Calculated properties

dehydrated amorphous SiO<sub>2</sub> surface exposing strained silicon atoms and bearing 1.4 free OH groups per square nanometer, C atom (bonded to 3 H and C; one of 2 alike) of intact adsorbed acetylacetone (enol), at a coverage of 0.69/nm² by PBEsol ΔSCF on r²SCAN+rVV10 geometries (remark: not checked against measurements; one small patch, and a learned potential made the glass; the surface is metastable, as it has a lower form; at best metastable, as a reacted form is lower) -> core-level C 1s binding-energy shift (relative to C bonded to 3 H and C in gaseous Hacac, a mean over 2 such atoms) 0.21 eV
fluorinated monoclinic HfO<sub>2</sub>(-111) surface (18.3 F/nm²), C atom (bonded to 3 H and C; one of 3 alike) of intact adsorbed dicobalt hexacarbonyl tert-butylacetylene, at a coverage of 0.76/nm² by r²SCAN ΔSCF on r²SCAN+rVV10 geometries (remark: not checked against measurements; the surface is metastable, as it has a lower form; a bond of the surface opens; less sure, as electrons probably drifted into a level that the hole pulls down) -> core-level C 1s binding-energy shift (relative to C bonded to 3 H and C in gaseous CCTBA) 0.21 eV, final-state (screening) part of the C 1s shift (relative to C bonded to 3 H and C in gaseous CCTBA) -0.57 eV